Calculated properties

PBE0@PBE gives a two-dimensional (2D) nanosheet of rhombohedral bismuth selenide (R3̄m, #166) (1-layer) a conduction band minimum below the vacuum level of 4.60 eV.
DFT (LDA) gives a sheet of InGaS2 (R3m) (1 layer) (remark: doubtful) a conduction band minimum below the vacuum level of 4.71 eV.
DFT-PBEsol gives a thin (010)-oriented layer of ZrSiN₂F₂ (thickness: approx. 7 Å, indexing: ordered cell, substitution: H for outermost F) a conduction band minimum below the vacuum level of 3.13 eV.
DFT-PBE gives a sheet of WSTe (P-3m1) (2 layers) a conduction band minimum below the vacuum level of 3.09 eV.
r2SCAN+rVV10 predicts that the (110) surface of thortveitite-type Mg2As2O7 (C2/m) (15.3 Å film) has a conduction band minimum below the vacuum level of 3.89 eV.
DFT-HSE06 gives cubic barium fluoride(111) (t_film = 10.9 Å) a conduction band minimum below the vacuum level of 1.02 eV.
PBE0@PBE gives HfSnS₄(110) (Imma, #74) (t_film = 7.8 Å) a conduction band minimum below the vacuum level of 4.65 eV.
DFT (LDA) predicts that a two-dimensional (2D) nanosheet of MoSeTe (Cm, #8) (2 ML) (remark: doubtful) has a conduction band minimum below the vacuum level of 4.39 eV.